First-principles data

When an O atom (bonded to 3 Ga; 3.30 Å from the defect) at interstitial H (charge +1; as a hydroxyl; nearest metals Ga at 2.3 Å, Ga at 2.6 Å, In at 2.7 Å, Ga at 2.9 Å and Ga at 3.1 Å) in underdense amorphous InGaZnO4 of density 4.75 g/cm³ is calculated with LAK on r²SCAN geometries (remark: such values missed their lab check; a learned potential made the glass; includes a lasting rearrangement of the glass), the NQCC C_Q for ¹⁷O is 5.29 MHz.